{"compound": "SrLa3Al8", "space_group": "R3m, No. 160", "method": "r2SCAN", "volumetric mass density [g/cm3]": 4.41, "decomposition energy ΔE_d (compound minus competing phases) [meV/atom]": 7, "cohesive energy (E_coh) [eV atom⁻¹]": 4.00, "DOS at E_F [per eV per atom]": 0.65}
{"compound": "Ag3Zn2TaO6", "space_group": "C2/m", "system": "(010) surface", "method": "r2SCAN", "surface energy [J/m2]": 0.67}
{"compound": "ScHf2Tl2N2", "space_group": "P-3m1, No. 164", "method": "r2SCAN", "volumetric mass density [g/cm3]": 11.80, "decomposition energy ΔE_d (compound minus competing phases) [meV/atom]": 104, "cohesive energy (E_coh) [eV atom⁻¹]": 5.51, "DOS at E_F [per eV per atom]": 0.28}
{"compound": "TaNiB2", "space_group": "Cmcm, No. 63", "method": "r2SCAN", "incompressibility [GPa]": 308}
{"compound": "Ba2CoSbO6", "space_group": "P-6m2", "method": "r2SCAN+U", "volumetric mass density [g/cm3]": 6.67, "decomposition energy ΔE_d (compound minus competing phases) [meV/atom]": 42}
{"compound": "LiTl3Ag2Mg2Hg2S10", "space_group": "C222, No. 21", "system": "(501) surface", "method": "r2SCAN", "surface energy [J/m2]": 0.42}
{"compound": "La3InO6", "space_group": "Cmc21", "method": "an optimally tuned hybrid (PBE-based, with a spin-orbit correction)", "calculated smallest vertical gap minus fundamental gap at the optimally tuned hybrid level [eV]": 0.17}
{"compound": "KLiAgSbS4", "space_group": "P-421m", "system": "(201) surface", "method": "r2SCAN+rVV10", "remark": "perhaps lowered by a distortion", "surface energy [J/m2]": 0.40}
{"compound": "HfP2S6", "space_group": "R3, No. 146", "method": "r2SCAN", "incompressibility [GPa]": 15}
{"compound": "Li2Pt3Cu2", "space_group": "Ibam, No. 72", "system": "(130) surface", "method": "r2SCAN", "surface energy [J/m2]": 1.20}
{"compound": "Sr2CaF6", "space_group": "I4/mmm, No. 139", "method": "r2SCAN", "formation enthalpy [eV atom⁻¹]": -4.23}
{"compound": "Mo2N", "space_group": "P63/mmc", "system": "(10-13) surface", "method": "r2SCAN", "surface energy [J/m2]": 2.87}
{"compound": "Y17Zr2N21", "space_group": "P4mm, No. 99", "method": "r2SCAN", "magnetic moment [μ_B/atom]": 0.00}
{"compound": "Ca4Ga6O12(O2)", "space_group": "Fmm2", "method": "HSE06", "V/N [Å3/atom]": 15.8}
{"compound": "HfRuIrIn", "space_group": "P6_3mc, No. 186", "method": "r2SCAN", "modulus of elasticity in shear [GPa]": 51, "modulus of elasticity [GPa]": 140}
{"compound": "CuPt2O3", "space_group": "Cccm, No. 66", "method": "r2SCAN", "incompressibility [GPa]": 191}
{"compound": "MnFe3Pd4", "space_group": "P4mm, No. 99", "system": "(001) surface, slab: large", "method": "learned potential, on a structure that it relaxed and DFT didn't", "O adsorption energy from a machine-learned potential (geometry optimized with that potential, not DFT) [eV]": 1.49}
{"compound": "LiPrSi2O6", "space_group": "C2/c, No. 15", "method": "HSE06", "remark": "4f levels left out", "calculated min. direct gap [eV]": 6.63}
{"compound": "Ba23AgW7TcO48", "space_group": "R3, No. 146", "method": "r2SCANh", "formation enthalpy [eV atom⁻¹]": -2.79}
{"compound": "Sc16Pt7Ge8", "space_group": "P1", "system": "species: N2 O2", "method": "r2SCAN", "exothermicity of the N2 uptake reaction [eV per molecule]": 6.75, "first-step N2 uptake by mass [%]": 0.8, "exothermicity of the O2 uptake reaction [eV per molecule]": 11.69, "first-step O2 uptake by mass [%]": 0.9}
{"compound": "CuAgAl", "space_group": "P2/m", "method": "r2SCAN", "incompressibility [GPa]": 121}
{"compound": "ZnGaAlO4", "space_group": "Imma, No. 74", "method": "HSE06", "calculated electronic band gap [eV]": 5.10}
{"compound": "AlV2O6F·2H2O", "space_group": "C2/m, No. 12", "system": "scheme: MBD-FI, parts: layers", "method": "HSE06 without dispersion (on r2SCAN+rVV10's structures)", "HSE06 exfoliation energy without dispersion correction [meV Å⁻²]": 31.9}
{"compound": "InGe6Se8", "space_group": "R-3, No. 148", "system": "(0001) surface", "method": "r2SCAN", "remark": "on (0001), next to Ge and Se", "r²SCAN barrier height E_b for dissociative chemisorption of gaseous H2 [eV]": 0.87, "E_TS for H2 dissociation in r2SCAN [eV]": 0.87}